Q: What does DFT (PBEsol) give for wurtzite AlN with Si on 2.08% of the cation sites and C on 2.08% of the anion sites (stress-free, one quasi-random Al47SiCN47 cell) (remark: the same calculation in r2SCAN+rVV10 missed its lab check)?
A: The electromechanical coupling factor kt² is 7.5 %.